Simulation summary

ZnO [I-43m] | r2SCAN | density ρ 4.55 g/cm^3 | signed distance to the hull of all other phases (positive above) 153 meV per atom | cohesive energy 3.61 eV atom⁻¹ [measured: ZnO (P63mc): cohesive energy 3.8 eV per atom (heat of atomization, solid oxide); ZnO (zincite, P63mc): density 5.6 g/cm³]
tetragonal Ba1 Bi1 F7 Sn1 [P4/nmm, No. 129] | r2SCAN | density ρ 6.51 g/cm^3 | signed distance to the hull of all other phases (positive above) 91 meV per atom | cohesive energy 4.33 eV atom⁻¹
triclinic Bi4 O5 S1 [P-1, No. 2] | r2SCAN+rVV10 | density ρ 8.92 g/cm^3 | signed distance to the hull of all other phases (positive above) 36 meV per atom | cohesive energy 3.94 eV atom⁻¹
trigonal Hf1 Se1 [P-3m1, No. 164], treated as non-magnetic | r2SCAN+rVV10 | density ρ 8.84 g/cm^3 | cohesive energy 5.51 eV atom⁻¹ | total density of states (TDOS) at E_F 1.011 per eV per atom
monoclinic O7 Ta2 W1 [C2/c, No. 15] | r2SCAN+rVV10 | density ρ 9.32 g/cm^3 | signed distance to the hull of all other phases (positive above) 86 meV per atom | cohesive energy 7.25 eV atom⁻¹ | total density of states (TDOS) at E_F 0.08 per eV per atom
FeTa2WO6F6 [R-3] | r2SCAN+U+rVV10 | density ρ 6.19 g/cm^3
hexagonal Ba3 N4 Zn3 [P-62m, No. 189] | r2SCAN | density ρ 4.85 g/cm^3 | signed distance to the hull of all other phases (positive above) 315 meV per atom | cohesive energy 3.20 eV atom⁻¹
WRuIr2Pt [P21/m] | r2SCAN | density ρ 19.81 g/cm^3 | signed distance to the hull of all other phases (positive above) 98 meV per atom | cohesive energy 7.04 eV atom⁻¹ | total density of states (TDOS) at E_F 1.04 per eV per atom
orthorhombic Fe1 O3 [Imma, No. 74] | HSE06 | density ρ 4.22 g/cm^3 | signed distance to the hull of all other phases (positive above) 513 meV per atom
monoclinic Al1 Mn1 Si2 [P21/c, No. 14] | r2SCAN | density ρ 4.21 g/cm^3 | signed distance to the hull of all other phases (positive above) 44 meV per atom | cohesive energy 4.23 eV atom⁻¹
triclinic Se6 Sn1 W2 [P-1, No. 2] | r2SCAN+rVV10 | density ρ 6.90 g/cm^3 | signed distance to the hull of all other phases (positive above) 52 meV per atom | cohesive energy 4.56 eV atom⁻¹
tetragonal La2 O5 Re1 [I4/m, No. 87], treated as non-magnetic | r2SCAN | density ρ 7.49 g/cm^3 | cohesive energy 6.77 eV atom⁻¹
hexagonal Re3 W1 Zr2 [P63/mmc, No. 194] | r2SCAN | density ρ 14.47 g/cm^3 | signed distance to the hull of all other phases (positive above) 9 meV per atom | cohesive energy 7.34 eV atom⁻¹ | total density of states (TDOS) at E_F 0.87 per eV per atom
tetragonal Co1 Hf4 Pd14 Sc1 [P4/m, No. 83] | PBEsol | density ρ 12.58 g/cm^3 | signed distance to the hull of all other phases (positive above) 25 meV per atom | total density of states (TDOS) at E_F 0.24 per eV per atom
ZrGeO4 [I41/a] | r2SCAN | density ρ 6.02 g/cm^3 | signed distance to the hull of all other phases (positive above) -15 meV per atom | cohesive energy 6.29 eV atom⁻¹
triclinic Ge1 In2 O6 Sr1 [P-1, No. 2] | r2SCAN | density ρ 5.81 g/cm^3 | signed distance to the hull of all other phases (positive above) 59 meV per atom | cohesive energy 4.90 eV atom⁻¹